At the DFT (r2SCAN) level, Sr2LuAsO6 (C2/m) (remark: doubtful) shows a hole mass (harmonic mean over directions) of 2.068 m_e. According to PET-OMat-S (machine-learned potential), Sc2HfZr2Co2 (P1) (+2% uniaxial strain along [100]) has a volume of 20 Å³/atom. At the r²SCAN+rVV10 level, Ge2H12B2N2 (P21/c) shows a volume of 9 Å³/atom. At the hybrid DFT (HSE06) level, SrLaPSe (R3m) shows an electron effective mass of 0.36 m_e. According to DFT (PBEsol), the iron cobalt silicide Fe3Co4Si2 (P-3m1) has a density of 7.950 g/cm³, a mean distance to the nearest neighbour of 2.372 Å, a lattice constant a of 3.907 Å, a lattice constant c of 7.260 Å and a mean distance from the Si site to its 8 nearest neighbours of 2.390 Å. According to TM, ordered Na0.5Li0.5TaS2 (P-3m1) has a formation energy of -1.3 eV/atom. At the rVV10 level, CAsF5N2OSe2 (P21/c) shows a lowest optical phonon at the zone centre (negative if imaginary) of 20.57 cm⁻¹. At the r²SCAN+D3(BJ) level, 1T-titanium(IV) selenide (uniaxial [1-100] strain of +1.5%) shows a density of states within about 0.2 eV of the Fermi level of 0.215 states/eV per atom, a mean Fermi velocity of 3.040 10⁵ m/s, an energy relative to the unstrained cell of 1.685 meV/atom and a uniaxial stress, positive in tension of 1.646 GPa.